Calculated properties

At the PBEsol (partly with r²SCAN force constants) + T-matrix and Boltzmann transport level, Bi on Mg's site in MgO [Fm-3m] (charge +1, no free-carrier scattering, 1e20 defects/cm³) (remark: the same calculation in r2SCAN missed its lab check on dopants that give free carriers; the defect's scattering is probably a little low) shows a lattice contribution to the thermal conductivity at 200 K of 42.4 W/(m K), a lattice contribution to the thermal conductivity at 400 K of 26.3 W/(m K) and a lattice contribution to the thermal conductivity at 600 K of 18.3 W/(m K).
According to PBEsol (partly with r²SCAN force constants) + T-matrix and Boltzmann transport, substitutional Si on the Ga site in wurtzite GaN [P63mc] (charge state +1, free-carrier scattering neglected, defect concentration 1 × 10²⁰ cm⁻³, directionally averaged) (remark: the same calculation in r2SCAN missed its lab check on dopants that give free carriers; the defect's scattering is probably a little low) has a lattice contribution to the thermal conductivity at 200 K of 249 W/(m K), a lattice contribution to the thermal conductivity at 400 K of 113 W/(m K) and a lattice contribution to the thermal conductivity at 600 K of 74.6 W/(m K).
According to HSE06 (partly with r²SCAN force constants) + T-matrix and Boltzmann transport, O on a lattice site in diamond (C) (neutral defect with 2 unpaired electrons, concentration 1 × 10²⁰ cm⁻³) (remark: the same calculation in r2SCAN missed its lab check; leaves out scattering by the defect's spin or reorientation; from a small supercell, whose images affect the defect strongly) has a lattice contribution to the thermal conductivity at 200 K of 1870 W/(m K), a lattice contribution to the thermal conductivity at 400 K of 661 W/(m K) and a lattice contribution to the thermal conductivity at 600 K of 517 W/(m K).
According to r²SCAN + T-matrix and Boltzmann transport, a vacancy on O's site in alpha-Al2O3 (charge state 0, defect concentration 1×10²⁰ cm⁻³, orientational average) (remark: this method missed its lab check; a lower structure may have been missed; this charge state may not be the stable one) has a lattice contribution to the thermal conductivity at 200 K of 63.7 W/(m K), a lattice contribution to the thermal conductivity at 400 K of 25.0 W/(m K) and a lattice contribution to the thermal conductivity at 600 K of 16.3 W/(m K).
At the r²SCAN + T-matrix and Boltzmann transport level, substitutional Ta on the B site in c-BP (neutral defect with 2 unpaired electrons, concentration 1 × 10²⁰ cm⁻³) (remark: this method missed its lab check; leaves out scattering by the defect's spin or reorientation) shows a lattice contribution to the thermal conductivity at 200 K of 136 W/(m K), a lattice contribution to the thermal conductivity at 400 K of 87.3 W/(m K) and a lattice contribution to the thermal conductivity at 600 K of 69.0 W/(m K).
At the r²SCAN + T-matrix and Boltzmann transport level, substitutional Ge on the As site in zinc-blende InAs ([defect] = 1×10²⁰ cm⁻³, q = -1, ignoring scattering from mobile carriers) (remark: this method missed its lab check on dopants that give free carriers; the defect's scattering is probably a little low; the change in the bonds probably reaches beyond the atoms calculated; the host's gap nearly or wholly closes in this functional) shows a lattice contribution to the thermal conductivity at 200 K of 34.1 W/(m K), a lattice contribution to the thermal conductivity at 400 K of 15.4 W/(m K) and a lattice contribution to the thermal conductivity at 600 K of 9.43 W/(m K).
At the r²SCAN + T-matrix and Boltzmann transport level, Ag on Al's site in wurtzite AlN [P63mc] (charge -2, no free-carrier scattering, 1e20 defects/cm³, averaged over directions) (remark: this method missed its lab check on dopants that give free carriers; the defect's scattering is probably a little low) shows a lattice contribution to the thermal conductivity at 200 K of 152 W/(m K), a lattice contribution to the thermal conductivity at 400 K of 97.2 W/(m K) and a lattice contribution to the thermal conductivity at 600 K of 72.6 W/(m K).
At the HSE06 (partly with r²SCAN force constants) + T-matrix and Boltzmann transport level, a vacancy on O's site in monoclinic ZrO2 [P21/c] (threefold O site, charge +2, no free-carrier scattering, 1e20 defects/cm³, averaged over directions) (remark: the same calculation in r2SCAN missed its lab check on dopants that give free carriers; the defect's scattering is probably a little low; the host's anharmonic force constants fit less well than usual; a lower structure may have been missed; this charge state may not be the stable one) shows a lattice contribution to the thermal conductivity at 200 K of 14.3 W/(m K), a lattice contribution to the thermal conductivity at 400 K of 7.35 W/(m K) and a lattice contribution to the thermal conductivity at 600 K of 5.25 W/(m K).
According to HSE06 (partly with r²SCAN force constants) + T-matrix and Boltzmann transport, As in an interstitial position in beta-Si3N4 (charge state +2, 1 unpaired electron, free-carrier scattering neglected, defect concentration 1×10²⁰ cm⁻³, directionally averaged) (remark: the same calculation in r2SCAN missed its lab check on dopants that give free carriers; the defect's scattering is probably a little low; leaves out scattering by the defect's spin or reorientation; this method makes the pure crystal's conductivity far too high; rough, as an atom is too loosely held to be harmonic) has a lattice contribution to the thermal conductivity at 200 K of 169 W/(m K), a lattice contribution to the thermal conductivity at 400 K of 92.3 W/(m K) and a lattice contribution to the thermal conductivity at 600 K of 62.5 W/(m K).
At the r²SCAN + T-matrix and Boltzmann transport level, Mg on In's site in bixbyite In2O3 [Ia-3] (C2-symmetric In site, charge -1, no free-carrier scattering, 1e20 defects/cm³) (remark: this method missed its lab check on dopants that give free carriers; the defect's scattering is probably a little low) shows a lattice contribution to the thermal conductivity at 200 K of 21.4 W/(m K), a lattice contribution to the thermal conductivity at 400 K of 9.30 W/(m K) and a lattice contribution to the thermal conductivity at 600 K of 6.20 W/(m K).
According to PBEsol (partly with r²SCAN force constants) + T-matrix and Boltzmann transport, substitutional Sn on the As site in cubic GaAs ([defect] = 1×10²⁰ cm⁻³, q = -1, ignoring scattering from mobile carriers) (remark: the same calculation in r2SCAN missed its lab check on dopants that give free carriers; the defect's scattering is probably a little low) has a lattice contribution to the thermal conductivity at 200 K of 38.6 W/(m K), a lattice contribution to the thermal conductivity at 400 K of 19.7 W/(m K) and a lattice contribution to the thermal conductivity at 600 K of 13.1 W/(m K).
According to PBEsol (partly with r²SCAN force constants) + T-matrix and Boltzmann transport, substitutional Cl on the P site in 3C-GaP ([defect] = 1×10²⁰ cm⁻³, q = +2, ignoring scattering from mobile carriers) (remark: the same calculation in r2SCAN missed its lab check on dopants that give free carriers; the defect's scattering is probably a little low) has a lattice contribution to the thermal conductivity at 200 K of 50.1 W/(m K), a lattice contribution to the thermal conductivity at 400 K of 27.9 W/(m K) and a lattice contribution to the thermal conductivity at 600 K of 19.9 W/(m K).
At the PBEsol (partly with r²SCAN force constants) + T-matrix and Boltzmann transport level, Ge on As's site in zinc-blende AlAs [F-43m] (charge -1, no free-carrier scattering, 1e20 defects/cm³) (remark: the same calculation in r2SCAN missed its lab check on dopants that give free carriers; the defect's scattering is probably a little low; the change in the bonds probably reaches beyond the atoms calculated) shows a lattice contribution to the thermal conductivity at 200 K of 96.0 W/(m K), a lattice contribution to the thermal conductivity at 400 K of 43.1 W/(m K) and a lattice contribution to the thermal conductivity at 600 K of 26.4 W/(m K).
According to r²SCAN + T-matrix and Boltzmann transport, interstitial N in 4H-SiC [P63mc] (4H polytype, neutral, 1 unpaired electron, 1e20 defects/cm³, averaged over directions) (remark: this method missed its lab check; leaves out scattering by the defect's spin or reorientation) has a lattice contribution to the thermal conductivity at 200 K of 424 W/(m K), a lattice contribution to the thermal conductivity at 400 K of 166 W/(m K) and a lattice contribution to the thermal conductivity at 600 K of 109 W/(m K).
According to PBEsol (partly with r²SCAN force constants) + T-matrix and Boltzmann transport, B in an interstitial position in diamond cubic Si ([defect] = 1×10²⁰ cm⁻³, q = +1, ignoring scattering from mobile carriers) (remark: the same calculation in r2SCAN missed its lab check on dopants that give free carriers; from a small supercell, whose images affect the defect strongly) has a lattice contribution to the thermal conductivity at 200 K of 157 W/(m K), a lattice contribution to the thermal conductivity at 400 K of 68.9 W/(m K) and a lattice contribution to the thermal conductivity at 600 K of 44.9 W/(m K).
At the PBEsol (partly with r²SCAN force constants) + T-matrix and Boltzmann transport level, Pd on Ge's site in zinc-blende GeSi [F-43m] (ordered model, neutral, 1e20 defects/cm³) (remark: the same calculation in r2SCAN missed its lab check; rough, as its electronic state depends on the k-points; the real, disordered material conducts heat much less well; the force constants are rough) shows a lattice contribution to the thermal conductivity at 200 K of 30.3 W/(m K), a lattice contribution to the thermal conductivity at 400 K of 20.4 W/(m K) and a lattice contribution to the thermal conductivity at 600 K of 16.1 W/(m K).